{"formula": "Ge(100)-(2×1), with one OH and one H on each dimer, and every OH on the same side of the row", "case": "reaction O-H* + WF6 → O-WF5* + HF (first ligand exchange), 1.28 nm² cell", "xc": "HSE06-D3(BJ)//r2SCAN+rVV10 with a ωB97M-V cluster correction", "remark": "not checked against measurements", "reactant adsorption energy (negative if bound) [eV]": -0.93, "energy of reaction between isolated reactants and isolated products [eV]": -0.82, "energy of reaction from isolated reactants to adsorbed products, before any product desorbs [eV]": -1.38, "energy of desorption of the gaseous product [eV]": 0.56}
{"formula": "cyclo[C(CH3)(SiH2)CHCHCHCH]* → MeCp* + SiH2* on Si-terminated PtSi(011) (b < a < c)", "xc": "RPBE//rev-vdW-DF2", "forward activation barrier from the adsorbed reactant [eV]": 0.92}